Crystal & Space group & System & Functional & Remark & Result \\
\hline
YSc2InN4 & I-4m2 & - & PBE & - & lattice parameter a 4.674 Å; c lattice constant 9.328 Å \\
InAl2PAs2 & Cm & - & PBEsol & without LO-TO splitting & highest-frequency Γ mode without LO–TO splitting 411 cm⁻¹ \\
Ni2B & I4/mcm & neutral B vacancy, 24-atom cell, Ni-rich & r²SCAN & doubtful: it includes the strain energy of another functional's geometry & defect formation enthalpy ΔHf 0.63 eV \\
hexagonal MgB2 & - & - & PBE & - & DOS near EF (about ±0.2 eV) 0.235 states/eV per atom; mean Fermi velocity ⟨vF⟩ 8.327 10⁵ m/s \\
Ba3Pb7Ge2 & C2/m & - & r²SCAN & - & mass per unit volume 8.541 g/cm3; mean nearest-neighbour distance 3.203 Å; lattice parameter a 12.81 Å; lattice constant b 7.142 Å; c lattice constant 9.574 Å; β angle of the conventional unit cell 117.0 deg \\
CoAuC2Se2(010) slab & Pc & 11.3 Å film & PBE & - & mean nearest-neighbour distance 1.901 Å; extent of the slab's atomic coordinates along the surface normal 11.51 Å; shortest interatomic distance d_min 1.811 Å \\
In2Ga2AlP5(11-20) slab & R3m & 7.9 Å film & r²SCAN & - & ionization potential (IP) 5.64 eV \\
BaSbCl & Cc & - & PBE & without LO-TO splitting & highest-frequency Γ mode without LO–TO splitting 117 cm⁻¹ \\
Ti2CoNiSi2 & Pmn2_1 & neutral vacant Si site (next to 1 Co, 3 Ni and 5 Ti), 24-atom cell & r²SCAN & doubtful: the average over energy may be far from the value at the Fermi level itself, and can even change the other way & DOS near EF (about ±0.4 eV) 0.741 states/eV per atom \\
HfZrMo4 & F-43m & W on the Mo site, 25% W & LDA & - & DOS near EF (about ±0.4 eV) 0.564 states/eV per atom \\
CrTaO4(100) slab & Cmmm & 13.0 Å film & optB88-vdW & - & magnetization M 0.48 Bohr magnetons per atom \\
GeSi5 & P-3m1 & Sb substituting for Ge, 1 in 6 & TPSS & - & calculated maximum bandgap in the neighbourhood of the Fermi energy 0.579 eV; calculated HOMO-LUMO energy gap ΔEHL 0.000 eV \\